Calculated properties

layer of atomic O on the Mo/Si-terminated tetragonal MoSi2(110) surface, θ_O = 5.6 atoms/nm² | RPBE on rescaled rev-vdW-DF2 geometries (remark: the same calculation in rev-vdW-DF2 missed its lab check on pure metals) | mean adsorption energy per O atom (O taken from gaseous H2O minus H2, negative if exothermic): -0.52 eV